Calculated properties

Zr₆CoP₂ (P-62m) / r2SCAN / absorption of a small sphere in water (400 to 700 nm) 15 μm²/μm³ / absorption of a small sphere in water (700 to 1350 nm) 4.2 μm²/μm³
ScTiCu (P4/nmm) / r2SCAN / absorption of a small sphere in water (400 to 700 nm) 21 μm²/μm³ / absorption of a small sphere in water (700 to 1350 nm) 5.1 μm²/μm³
Sc₅Pd₄Ag (P4/mmm) / r2SCAN / absorption of a small sphere in water (400 to 700 nm) 31 μm²/μm³ / absorption of a small sphere in water (700 to 1350 nm) 6.7 μm²/μm³
ScNi2Al3 (P6/mmm) / r2SCAN / absorption of a small sphere in water (400 to 700 nm) 19 μm²/μm³ / absorption of a small sphere in water (700 to 1350 nm) 7.3 μm²/μm³
WRhPdPt (P4mm) / r2SCAN / absorption of a small sphere in water (400 to 700 nm) 9.9 μm²/μm³ / absorption of a small sphere in water (700 to 1350 nm) 3.0 μm²/μm³
Pt₅Ag (P4/mmm) / r2SCAN / absorption of a small sphere in water (400 to 700 nm) 13 μm²/μm³ / absorption of a small sphere in water (700 to 1350 nm) 2.3 μm²/μm³
Ba₂Pd₆BP (R-3m) / r2SCAN / absorption of a small sphere in water (400 to 700 nm) 21 μm²/μm³ / absorption of a small sphere in water (700 to 1350 nm) 8.0 μm²/μm³
Cu₆Zn₈Ga (R-3) / r2SCAN / absorption of a small sphere in water (400 to 700 nm) 19 μm²/μm³ / absorption of a small sphere in water (700 to 1350 nm) 3.7 μm²/μm³
BaMgInAl₂ (Imm2) / r2SCAN / absorption of a small sphere in water (400 to 700 nm) 13 μm²/μm³ / absorption of a small sphere in water (700 to 1350 nm) 5.4 μm²/μm³
Sr₂AgZn₃Sn₄ (P-4m2) / r2SCAN / absorption of a small sphere in water (400 to 700 nm) 13 μm²/μm³ / absorption of a small sphere in water (700 to 1350 nm) 6.0 μm²/μm³
Hf₂MnIr (P4/mmm) / r2SCAN / absorption of a small sphere in water (400 to 700 nm) 9.2 μm²/μm³ / absorption of a small sphere in water (700 to 1350 nm) 4.6 μm²/μm³
Y2PtGa (P21/m) / r2SCAN / absorption of a small sphere in water (400 to 700 nm) 27 μm²/μm³ / absorption of a small sphere in water (700 to 1350 nm) 5.9 μm²/μm³
Ag4Zn15Al (P4/mmm) / r2SCAN / absorption of a small sphere in water (400 to 700 nm) 8.6 μm²/μm³ / absorption of a small sphere in water (700 to 1350 nm) 1.1 μm²/μm³
BaIrGa (P6₃/mmc) / r2SCAN / absorption of a small sphere in water (400 to 700 nm) 17 μm²/μm³ / absorption of a small sphere in water (700 to 1350 nm) 7.0 μm²/μm³
Sr₂Rh₃CuGa₄ (P-4m2) / r2SCAN / absorption of a small sphere in water (400 to 700 nm) 23 μm²/μm³ / absorption of a small sphere in water (700 to 1350 nm) 4.9 μm²/μm³
Ni₅CuGe₃ (P6₃/mcm) / r2SCAN / absorption of a small sphere in water (400 to 700 nm) 19 μm²/μm³ / absorption of a small sphere in water (700 to 1350 nm) 7.3 μm²/μm³